When Cu3Au-type Ni3Pt is calculated with SCAN (remark: doubtful: it includes the strain energy of another functional's geometry), the formation energy is -0.13 eV per atom. When CoNiGeSi (P21/m) (1 + 1 superlattice) is calculated with SCAN (remark: doubtful: it includes the strain energy of another functional's geometry), the formation energy is -0.37 eV per atom. When Rb2Au6P2IBr (P3m1) (2 + 2 superlattice) is calculated with SevenNet-l3i5 (machine-learned potential), the formation energy is -0.37 eV per atom. We ran DFT-LDA on an ultrathin sheet of SnSeTe (remark: doubtful: it includes the strain energy of another functional's geometry) and found that its formation energy is -0.10 eV per atom. When PbGeZn2O4 (P4mm) (2 + 2 superlattice) is calculated with rev-vdW-DF2, the formation energy is -1.14 eV per atom. When Zr2CN (P4/nmm) is calculated with DFT (PBE) (remark: doubtful: it includes the strain energy of another functional's geometry), the formation energy is -1.42 eV per atom. When the Th-Ag compound ThAg2 (P6/mmm) is calculated with AM05, the formation energy is -0.18 eV per atom. When vanadium disulfide (VS2) (I-42d) is calculated with MACE-MPA-0 (machine-learned potential), the formation energy is -0.62 eV per atom.